Simulation summary

r²SCAN run on EuPd2Al3(10-10) surface [P6/mmm] finished: work function = 3.98 eV
r²SCAN run on PdAlSn(1 0 0) surface [F-43m] finished: work function = 4.38 eV
r²SCAN run on SrPd4Si4(1 1 0) surface [I4/m] finished: work function = 2.63 eV
r²SCAN run on Ti5O(2 0 -1) surface [C2/c] finished: work function = 4.45 eV